DFT results

r2SCAN+rVV10 run on Bi3InSe6 (R3m), (11-20) surface finished: surface energy = 0.58 J/m2
r2SCAN+rVV10 run on La2 Rh3 Sn5 (Ibam) finished: density = 8.72 g/cm³, energy above competing phases = -10 meV/atom, cohesive energy = 5.14 eV/atom, states at Fermi level = 0.47 per eV per atom